Simulation summary

crystal & case & functional & remark & radial distance r from the vacancy site to each of the 3 nearest N atoms [Å] & radial distance r from the vacancy to its 4th nearest nitrogen atom [Å] \\
\hline
wurtzite indium mononitride & indium vacancies, charge -3 & HSE06 & a lower structure may have been missed; this charge state may not be the stable one & 2.30 & 2.80 \\